DFT results

Task: estimate the r²SCAN-D4//ωB97X-D3(BJ) result for the gas-phase ligand exchange Si(CH3)3(N(CH3)2) + Si2H6 → SiH(CH3)2(N(CH3)2) + CH3SiH2SiH3 (remark: not checked against measurements).
Answer: reaction enthalpy at 298 K 7.9 kJ/mol

Task: estimate the CCSD(T)//ωB97X-D3(BJ) result for the homogeneous gas-phase protolytic reaction between NbBr5 and HCl producing NbBr4Cl and HBr (remark: the same calculation in ωB97M-V missed its lab check on transition metals' reaction enthalpies).
Answer: reaction enthalpy at 298 K 2.6 kJ/mol

Q: What does PBE0-D3(BJ)//ωB97X-D3(BJ) give for the gas-phase oxygen transfer RhCp + N2O → RhOCp + N2 (remark: the same calculation in ωB97M-V missed its lab check on transition metals' reaction enthalpies)?
A: The reaction enthalpy at 298 K is -227.5 kJ/mol.

Q: What does PBE0-D3(BJ) give for the gas-phase reaction Ta(NMe2)5 + SiH4 → TaH(NMe2)4 + SiH3(NMe2) (remark: not checked against measurements)?
A: The reaction enthalpy at 298 K is 18.6 kJ/mol and the reaction entropy at 298 K and 1 bar is 57 J/(mol K).